Simulation summary

Task: estimate the EAM (force field) result for FeNi2 [I4/mmm, tetragonal].
Answer: bulk modulus 153 GPa

Task: estimate the HSE06 result for a sheet of As2SeS2 (-2% biaxial strain in its plane).
Answer: electron affinity 3.35 eV

Q: What does r2SCAN give for Sr2RuO2S2 [Imm2, orthorhombic] (-1% biaxial strain in the (001) plane)?
A: The energy relative to the unstrained cell is 2.762 meV/atom and the mean in-plane stress, positive in tension is -2.282 GPa.

Q: What does SCAN give for NaNbO2S [P4/mmm, tetragonal] (remark: doubtful)?
A: The mean electron mass is 0.28 m_e.